Computed values

(110) CsCl-type VFe surface, 10.2 Å film; PBE (remark: doubtful); DOS within ~0.2 eV of E_F: 1.140 states/eV per atom; near-E_F spin polarization: 25.83 %; maximum spin magnetic moment on a single atom: 1.147 Bohr magnetons
SrCu2Ga [R-3m], (11-20) surface, 6.4 Å film; revPBE+D3(BJ); DOS within ~0.2 eV of E_F: 0.636 states/eV per atom